{"compound": "ordered Cd0.75Zn0.25O", "space_group": "Pmn21, no. 31", "system": "Hg substituting for Zn (HgZn), site fraction 1/4", "method": "r²SCAN", "remark": "doubtful: it includes the strain energy of another functional's geometry", "substitution energy [eV]": 2.97}
{"compound": "Sc5Si3", "space_group": "P63/mcm", "system": "Rh substituting for Sc (8-fold site), 1 in 20", "method": "PBEsol", "substitution energy [eV]": -0.04}
{"compound": "KAt", "space_group": "Fm-3m, no. 225", "method": "WC", "remark": "doubtful: it includes the strain energy of another functional's geometry", "E_form [eV atom⁻¹]": -1.41}
{"compound": "Pd5CuGa6", "space_group": "Cmmm, no. 65", "system": "(010) surface, 6.5 Å thick film", "method": "r2SCAN+D3(BJ)", "remark": "doubtful", "average DOS within approximately ±0.2 eV of the Fermi level [states/eV per atom]": 0.395}
{"compound": "NaH", "space_group": "Fm-3m, no. 225", "system": "(001) surface, 7.2 Å thick film", "method": "r2SCAN+D3(BJ)", "E_vac − E_CBM [eV]": 0.63}
{"compound": "La2RuAgC", "space_group": "P4/mmm, no. 123", "system": "Cd substituting for Ag (CdAg), site fraction 1/6", "method": "PBEsol", "average DOS within approximately ±0.4 eV of the Fermi level [states/eV per atom]": 0.538}
{"compound": "Ta3MoW4B4", "space_group": "Amm2", "method": "HSE06", "average DOS within approximately ±0.4 eV of the Fermi level [states/eV per atom]": 0.316}
{"compound": "InAl4P3Sb2", "space_group": "Cm, no. 8", "system": "As substituting for P (AsP) (site 3 of 3), site fraction 1/9", "method": "MACE-MPA-0 (machine-learned potential)", "substitution energy [eV]": 0.20}